Computed values

transition-state theory on optB88-vdW//r2SCAN+rVV10 run on dehydrated amorphous SiO2 with 1.4 free OH groups per nm² and strained, exposed Si atoms, reaction MoCl5 → MoCl4* + Cl* at a full inhibitor layer of (dimethylamino)trimethylsilane (bound by SiMe3(NMe2) → SiC3H9* + C2H6N*; 0.7 per nm²), A = 1.45 nm², P = 10 Pa (remark: not checked against measurements; one patch of a glass that a learned potential made; the product can fall back, so it assumes a further step that takes 1 s; the slab has a lower form; with estimated vibrations) finished: base-10 logarithm of the per-site net rate in s⁻¹ at 250 °C, assuming no competing reactions = -2.5, base-10 logarithm of the per-site net rate in s⁻¹ at 400 °C, assuming no competing reactions = -4.8, base-10 logarithm of the per-site net rate in s⁻¹ at 550 °C, assuming no competing reactions = -6.3
transition-state theory on optB88-vdW//r2SCAN+rVV10 run on a-Al2O3 with an OH site density of 7.2 sites/nm², reaction EtOH → OEt* + H* (by O-H scission; EtOH = ethanol), A = 1.11 nm², P = 10 Pa (remark: r2SCAN+rVV10 missed its lab check on sticking probabilities; one patch of a glass that a learned potential made; the product can fall back, so it assumes a further step that takes 1 s; the product is barely a minimum; the slab has a lower form; with estimated vibrations) finished: base-10 logarithm of the per-site net rate in s⁻¹ at 150 °C, assuming no competing reactions = -6.2, base-10 logarithm of the per-site net rate in s⁻¹ at 250 °C, assuming no competing reactions = -7.4, base-10 logarithm of the per-site net rate in s⁻¹ at 350 °C, assuming no competing reactions = -8.4, base-10 logarithm of the per-site net rate in s⁻¹ at 450 °C, assuming no competing reactions = -9.1
transition-state theory on optB88-vdW//r2SCAN+rVV10 run on clean W(110), reaction [C2H3O2]* + HfCp(OMe)3 → OMe* + [C2H3O2]Hf(C5H5)(OMe)2* (HfCp(OMe)3 = (cyclopentadienyl)trimethoxohafnium) at a full inhibitor layer of acetic acid (bound by AcOH → C2H3O2* + ½ H2; 7.4 per nm²), less one molecule per cell,, A = 1.48 nm², P = 10 Pa (remark: not checked against measurements; from a constrained structure, not a true saddle; the final products' energy is unknown; with estimated vibrations) finished: base-10 logarithm of the per-site net rate in s⁻¹ at 150 °C, assuming no competing reactions = -58.4, base-10 logarithm of the per-site net rate in s⁻¹ at 250 °C, assuming no competing reactions = -48.7, base-10 logarithm of the per-site net rate in s⁻¹ at 350 °C, assuming no competing reactions = -42.0
transition-state theory on rev-vdW-DF2//r2SCAN+rVV10 run on a-HfO2 with an OH site density of 6.7 sites/nm², reaction Si(nBu)(OH)3 → C4H11O3Si* + H* (by O-H scission; Si(nBu)(OH)3 = butyltrihydroxysilane), A = 1.19 nm², P = 10 Pa (remark: this method missed its lab check on sticking probabilities; one patch of a glass that a learned potential made; other bonds change too; the product can fall back, so it assumes a further step that takes 1 s; the product is barely a minimum) finished: base-10 logarithm of the per-site net rate in s⁻¹ at 150 °C, assuming no competing reactions = -2.5, base-10 logarithm of the per-site net rate in s⁻¹ at 250 °C, assuming no competing reactions = -3.3, base-10 logarithm of the per-site net rate in s⁻¹ at 350 °C, assuming no competing reactions = -5.4, base-10 logarithm of the per-site net rate in s⁻¹ at 450 °C, assuming no competing reactions = -6.9
transition-state theory on optB88-vdW//r2SCAN+rVV10 run on amorphous Si3N4 with surface densities of 4.3 NH2 and 4.3 NH per nm², reaction [C5H7O2]* + Ru(EtCp)(dmpd) → dmpd* + [C5H7O2]Ru(EtCp) (Ru(EtCp)(dmpd) = (2,4-dimethylpentadienyl)(ethylcyclopentadienyl)ruthenium) at a full inhibitor layer of acetylacetone (enol) (bound by Hacac + NH2* → C5H7O2* + NH3; 3.4 per nm²), A = 1.16 nm², P = 10 Pa (remark: not checked against measurements; a structure isn't fully relaxed; from a constrained structure, not a true saddle; its edge-sharing tetrahedra may be unusually reactive; one patch of a glass that a learned potential made; the final products' energy is unknown; the slab has a lower form; with estimated vibrations) finished: base-10 logarithm of the per-site net rate in s⁻¹ at 150 °C, assuming no competing reactions = -86.8, base-10 logarithm of the per-site net rate in s⁻¹ at 250 °C, assuming no competing reactions = -70.4, base-10 logarithm of the per-site net rate in s⁻¹ at 350 °C, assuming no competing reactions = -59.2
transition-state theory on rev-vdW-DF2//r2SCAN+rVV10 run on bare Ru(0001), reaction HfCp2Cl2 → Hf(C5H5)2Cl* + Cl* (HfCp2Cl2 = dichlorobis(cyclopentadienyl)hafnium) at a full inhibitor layer of butanethiol (bound by BuSH → C4H9S* + ½ H2; 5.7 per nm²), 1.57 nm² cell, gas at 10 Pa (remark: not checked against measurements; a surface atom is drawn up, over an unknown barrier; from a constrained structure, not a true saddle; the final products' energy is unknown; the inhibitors move aside, over an unknown barrier; with estimated vibrations) finished: base-10 logarithm of the per-site net rate in s⁻¹ at 150 °C, assuming no competing reactions = -67.3, base-10 logarithm of the per-site net rate in s⁻¹ at 250 °C, assuming no competing reactions = -54.9, base-10 logarithm of the per-site net rate in s⁻¹ at 350 °C, assuming no competing reactions = -46.4